DFT results

According to HSE06, interstitial Hf (Hf_i) diffusion in zinc-blende InP (F-43m) (path: the lowest for long-range travel, charge +2) (remark: the same calculation in r2SCAN missed its lab check) has a lowest principal value of the saddle's elastic dipole less the ground state's orientation average (positive if it expands the crystal) of -6.0 eV, a middle principal value of the saddle's elastic dipole less the ground state's orientation average (positive if it expands the crystal) of -0.4 eV and a highest principal value of the saddle's elastic dipole less the ground state's orientation average (positive if it expands the crystal) of 1.3 eV.

At the B2GP-PLYP-D3(BJ)//ωB97X-D3(BJ) level, the gas-phase dissociative ionization e⁻ + ZrCl(NMe2)2 → ZrCl(NMe2) + NMe2⁺ (rearranged) + 2 e⁻ (remark: not checked against measurements; a ground state's spin is unsure) shows a thermochemical threshold energy at 0 K of 9.87 eV.